Simulation summary

Compound  Symmetry  Theory  Formation energy [eV/atom]  lab value
delta-YH2  Fm-3m  DFT-LDA  -0.89  formation enthalpy = -54 kcal/mol (298.15 K)
Na3WO4Cl  P4/nmm, #129  r2SCAN meta-GGA  -2.29  -
Cu2ZnGeSe4  I-4, #82  rVV10  -0.33  -
In(OH)3  R-3  rev-vdW-DF2  -1.30  In(OH)3 (Im-3): formation enthalpy = -895.4 kJ/mol (298 K)